Calculations on the reaction IrF6* → IrF5* + F* on Si-terminated IrSi(011) (axes b < a < c) precovered with 7.6 Si per nm² (in-plane cell area 1.57 nm²) with rev-vdW-DF2 (remark: the surface itself rearranges; further bonds break past the saddle) yield a length of the breaking Ir-F bond in the transition state of 2.44 angstrom, a magnitude of the TS imaginary frequency with the slab atoms held fixed of 165 cm-1, a net adsorbate charge at the transition state from Bader analysis of -2.61 e and a zero-point energy contribution to the forward activation barrier of -0.03 eV.
Calculations on the (Si_As–Si_As) defect complex in GaAs (charge -1, spin 1/2, about C2v symmetry, nucleus: Ga with 2 Si at 2.43 to 2.44 Å and 2 As at 2.46 Å, 2.43 Å from the atom with the most spin) with DD-PBE0 on HSE06 geometries (remark: probably depends on the cell's size) yield a net unpaired spin inside the atomic Voronoi polyhedron of 0.069 electrons.
Calculations on the appearance of F⁺ from gaseous WF5(OH) under electron impact (co-products: WF4(OH) + 2 e⁻) with CCSD(T)//ωB97X-D3(BJ) (remark: not checked against measurements) yield a thermochemical onset at 0 K of 22.08 eV.
Calculations on the recoil ejection of SiF2 from the surface of reconstructed OH-terminated amorphous SiO2 surface with 2.8 HF/nm² added (SiF2 given 20.83 eV along the outward surface normal as one unit, bound by 2 Si-O bonds, Si 3.09 Å beneath the top atom, 1.45 nm² cell, T = 0 K, one MD run, leaving fragment counted as the kicked atoms and any ligands that stayed on them, without those that detached) with r2SCAN molecular dynamics (remark: a learned potential made the glass) yield a normal-component kinetic energy of the leaving fragment at 105.17 fs of 0.07 eV.
Calculations on an In atom (with a share of the trapped electrons; neighbours O at 2.21, 2.25, 2.30, 2.31 and 2.32 Å; nearest metal Ga at 2.75 Å; 1.69 Å from the defect) at an O vacancy with one H 2.3 Å away (charge -1; as H on metal; the missing O was bonded to 1 In, 2 Ga and 1 Zn; the metals nearest to the vacant site are Ga at 1.6 Å, In at 1.7 Å, Ga at 2.5 Å, Zn at 2.6 Å and In at 3.7 Å) in amorphous In-Ga-Zn oxide (In:Ga:Zn = 1:2:1) with HSE06 ΔSCF on r2SCAN geometries (remark: not checked against measurements; a learned potential made the glass; metals trap two of the electrons, and in HSE06 such forms are almost never as stable as charge +1; without the cell's charged background, about 0.2 eV higher per unit of positive charge) yield an E_B(In 3d) − ⟨E_B(In 3d, defect-free film)⟩ of -0.49 eV.
With HSE06, we obtain for the (Ti_Hf–H_i) defect complex in zircon-type HfSiO4 (charge 0, spin 1/2, about C1 symmetry, nucleus: O with 1 Si at 1.61 Å, 1 Ti at 2.09 Å and 1 Hf at 2.21 Å, 2.09 Å from the atom with the most spin) a net p-electron spin within the atom's projector augmented-wave sphere of 0.004 electrons.
With HSE06 ΔSCF on r2SCAN+rVV10 geometries, we obtain for an O atom (in C3H8AlO2; bonded to H and Al; accepting an H bond from O) of the adsorbed product of the step O-AlMe(OiPr)* + H2O → O-Al(OH)(OiPr)* + CH4 (earlier: AlMe2(OiPr) monomer binds at O-H and loses Me as CH4) on hexagonal La2O3(0001) hydroxylated to 10.0 OH groups/nm² (θ = 0.83 nm⁻²) (remark: not checked against measurements; one of several forms of this termination; the surface is metastable, as it has a lower form; the product may have lower forms; a little less sure, as it converged slowly) an O 1s core-level shift with respect to O bound to 2 H atoms in gaseous H2O of -4.16 eV.
Calculations on the reaction O-H* + VOCl3 → O-VOCl2* + HCl (first ligand exchange) on α-phase Al2O3(0001) surface after hydroxylation, with an areal density of bridging OH of 15.3 nm⁻² (A = 1.37 nm² per surface cell) with r2SCAN+rVV10 (remark: the saddle covers only a later part of the step) yield a Bader net atomic charge on the reacting V atom, transition state of 2.11 e and a Bader net atomic charge on the reacting Cl atom, transition state of -0.66 e.